{"compound": "Hf2TaNb2CN4", "space_group": "No. 8", "method": "DFT-PBE", "remark": "doubtful: the cell and its end members may not have kept one structure", "enthalpy of mixing ΔH_mix from the Cm end members Hf2Nb3CN4 and Hf2Ta3CN4 [meV/atom]": -11.13}
{"compound": "W2S3Se", "space_group": "Cm", "system": "sheet, 2 layers", "method": "DFT (LDA)", "remark": "doubtful", "E_vac − E_VBM [eV]": 5.09}